With HSE06, we obtain for a film with its surfaces parallel to the (10-10) planes of CdSe (cadmium(II) selenide) (around 11 angstroms thick, outermost selenium swapped out for tellurium) an EA of 4.0 eV.
With HSE06@PBE, we obtain for a film with its surfaces parallel to the (11-20) planes of ordered Cd₀.₅Zn₀.₅O (roughly 8 angstroms thick, using the ordered phase's crystallographic axes, outermost cadmium atoms replaced by mercury) an EA of 5.0 eV.
Calculations on rutile-type zirconium(IV) oxide(100) surface (P4₂/mnm) (9.7 Å slab) with HSE06 yield an EA of 3.0 eV. Experimentally, ZrO2 (phase not stated) has an electron affinity of 2.4 eV.
Calculations on a two-dimensional crystal of 2H-tungsten(IV) telluride (3-layer slab) with vdW-DF2 yield an EA of 3.9 eV.
With r2SCAN+rVV10, we obtain for CdPbSSe(11-20) surface (R3m) (6.3 Å slab) an EA of 3.6 eV.
Calculations on the (001) surface plane of BaCO₃ (barium carbonate) (Pnma) (17.7 Å slab) with LDA yield an EA of 0.7 eV.
With HSE06@PBE, we obtain for a two-dimensional crystal of 1T-hafnium(IV) selenide (2-layer slab) an EA of 4.7 eV.
With PBEsol, we obtain for 2H delafossite copper(I) gallium oxide(11-20) surface (5.9 Å slab) an EA of 4.1 eV.